Electrons as charge carriers in Ba₃Ga₂HfO₈ in P3̄m1, #164 was studied in HSE06 with spin–orbit coupling, where its Seebeck coefficient S at T = 300 K and doping concentration 1e+18 cm⁻³ equals -378 uV/K, its Seebeck coefficient S at T = 300 K and doping concentration 1e+19 cm⁻³ equals -190 uV/K and its Seebeck coefficient S at T = 300 K and doping concentration 1e+20 cm⁻³ equals -58 uV/K.